Simulation summary

* Al₇Os₅W in I4mm: r2SCAN V/N 13.9 Å^3/atom